a-Si3N4 with an areal density of 4.3 per nm² for NH2 and 4.3 per nm² for NH, reaction [C5H7O2]* + Mo(cht)(CO)3 → [C5H7O2]Mo(cht)(CO)2* + CO (Mo(cht)(CO)3 = tricarbonyl(cycloheptatriene)molybdenum) at a full inhibitor layer of acetylacetone (enol) (bound by Hacac + NH2* → C5H7O2* + NH3; 3.4 per nm²), less one molecule per cell,, in-plane cell area 1.16 nm² / HSE06-D3(BJ)//r2SCAN+rVV10 (remark: not checked against measurements; its edge-sharing tetrahedra may be unusually reactive; one patch of a glass that a learned potential made; the slab has a lower form) / adsorbed-product state energy with respect to the isolated reactants 0.37 eV / reaction energy between isolated reactants and isolated products 0.54 eV
Ru(10-11): cyclo[C(CHC)CH(O)CHCHCHCH]* → cyclo[C(CHC)CH(O)CHCCHCH]* + H* / RPBE//rev-vdW-DF2 (remark: not checked against measurements) / reaction energy at infinite separation of the adsorbed species -0.07 eV
the reaction Mo((CH3)3CN)2* + O* → Mo(CH3C(CH2)(CH3)N)((CH3)3CN)* + OH* on Mo(111) / rev-vdW-DF2 (remark: this method puts whole depositions too far uphill) / reaction energy at infinite separation of the adsorbed species 0.54 eV
the reaction WO2Cl2* + SiI3* → WO2Cl* + SiClI3* on Si-terminated tetragonal WSi2(112) / optB88-vdW//rev-vdW-DF2 (remark: this method puts whole depositions too far uphill; an adsorbate has partly split) / reaction energy at infinite separation of the adsorbed species 0.46 eV
methylated amorphous SiO2 with 2.8 × 10¹⁴ Si-CH3/cm² and 1.4 × 10¹⁴ OH/cm² (SiOCH model), reaction tBuCOOH → C5H10O2(CH3)* (in which the surface's Si-C bond parts, with what it took from the surface in brackets; tBuCOOH = pivalic acid), in-plane cell area 1.45 nm² / HSE06-D3(BJ)//r2SCAN+rVV10 (remark: not checked against measurements; one patch of a glass that a learned potential made; the slab may have a lower form) / adsorbed-product state energy with respect to the isolated reactants -0.83 eV
chlorinated monoclinic HfO2(-111), with 9.2 Cl per nm², ligand transfer Cl* + Sn(acac)2 → acac* + SnCl(acac), which hands acac to a top Hf atom (originally bonded to 4 O and 3 Cl), 1.31 nm² cell / ωB97M-V//r2SCAN+rVV10 (remark: not checked against measurements; a far lower form of the product probably exists; includes the strain of a crowded layer) / ΔE (separated reactants → separated products) -0.20 eV / energy of the adsorbed products relative to the separated reactants, before desorption -0.98 eV / desorption energy of the volatile product 0.78 eV
reaction Al(hfac)(CH3)* → Al(hfac)* + CH3* on Rh(111), hfac: hexafluoroacetylacetonate / rev-vdW-DF2 (remark: this method puts whole depositions too far uphill) / reaction energy at infinite separation of the adsorbed species 0.48 eV
reaction Ti(CH3CH(CH3)O)3N* → Ti(CH3CH(CH3)O)3* + N* on N/Ti-terminated TiN(100) / RPBE//rev-vdW-DF2 (remark: this method puts whole depositions too far uphill) / reaction energy at infinite separation of the adsorbed species 1.92 eV
WO2Cl2(ads) → WOCl2(ads) + O(ads) on the W(110) surface / RPBE//rev-vdW-DF2 (remark: this method puts whole depositions too far uphill; a pose with a barely broken bond is lower) / reaction energy at infinite separation of the adsorbed species -0.83 eV